| Compound | Space group | Method | Enthalpy of formation [eV/atom] |
|---|---|---|---|
| Sc6AsSe3 | P2_1/m, monoclinic | DFT (r2SCAN) | -1.35 |
| Cs4NdAc3S8 | R-3m | r2SCAN+rVV10 | -2.17 |
| Rb2Mg(SeO3)2 | R-3m, rhombohedral | DFT (r2SCAN) | -1.70 |
| Na2PbUO6 | R3, rhombohedral | DFT (r2SCAN) | -2.23 |